Computed values

Task: estimate the DFT (r2SCAN) result for the recoil ejection of H from the surface of initially bare Mo(110), then modified (added H: 3.6 per nm²) (kick along the outward normal to the H atom, which has 3 H-Mo bonds to the surface and is outermost, 0.84 nm² cell at 0 K).
Answer: mean d_H-Mo to the surface prior to the kick 2.00 angstrom, q(H) of the kicked atom (Bader partitioning, before recoil) -0.45 e and average net atomic charge (Bader) per Mo atom bonded to it before the recoil is applied 0.08 e